Calculations on Ag5Pd4 (Immm, No. 71) (under biaxial strain of +3% in the (100) plane) with r2SCAN meta-GGA yield a longest distance from Ag to its first shell of neighbours of 2.998 Å and a strain normal to the (100) plane of -2.415 %.
Calculations on CuAg5Sn2 (Pm) (-1% uniaxial strain along [001]) with r2SCAN meta-GGA yield a longest distance from Ag to its first shell of neighbours of 3.054 Å.
With r2SCAN meta-GGA, we obtain for SnAg2Se3 (Cmc21, No. 36) (under biaxial strain of -4.5% in the (001) plane) a longest distance from Ag to its first shell of neighbours of 2.675 Å and a strain normal to the (001) plane of 4.628 %.